Q: What does RPA@r2SCAN give for trigonal GeSiV in P3₂12?
A: The enthalpy of mixing ΔH_mix from the P6222 end members VSi₂ and VGe₂ is 28.53 meV per atom.